First-principles data

Within N12, Bi substituting for Te (next to 1 Hg and 3 Zn) in HgZn3SeTe3 (P3m1) (1 in 12) is found to have a calculated occupied-unoccupied gap of 0.000 eV. A neutral Nb vacancy (site 2 of 2) in TaNbP2 (C2) (36-atom cell) was studied in BLYP, where its calculated occupied-unoccupied gap equals 0.000 eV. A Ca dopant on a Hg site in coloradoite (HgTe) (1 in 16) was studied in r2SCAN+D3(BJ)-ATM, where its calculated occupied-unoccupied gap equals 0.000 eV. A Se dopant on a Nb site in double perovskite Sr₂AlNbO₆ (1 in 4) was studied in HSE06, where its calculated occupied-unoccupied gap equals 1.041 eV, its net spin magnetic moment per cell equals 1 μ_B and its maximum spin magnetic moment on a single atom equals 0.182 μ_B.